Calculated properties

Cu substituting for Ni at the Σ9 (221)[1-10] symmetric tilt grain boundary in CsCl-type NiAl, most stable site, one solute atom per 0.74 nm² by r²SCAN => distance between the copper solute and its closest nickel neighbor 2.39 angstrom, distance between the copper solute and its closest aluminum neighbor 2.43 angstrom, Bader charge of the Cu solute -1.25 e, atomic volume of the Cu solute (Voronoi) 11.8 Å³